Calculated properties

a single Cu adatom at a B step (with a triangular microfacet) of Mg(0001)
functional: transition-state theory on r2SCAN+rVV10
remark: this method missed its lab check on barriers; the adatom is metastable, as it's lower once it enters or rearranges the surface; the prefactor is assumed, and may be tenfold off; only a scale, as the barrier is under 3 kT
rate per path of descending the step by exchange (25 °C): 1.9e+12 s⁻¹
rate per path of descending the step by exchange (100 °C): 1.9e+12 s⁻¹
rate per path of descending the step by exchange (250 °C): 2e+12 s⁻¹
rate per path of descending the step by exchange (400 °C): 2e+12 s⁻¹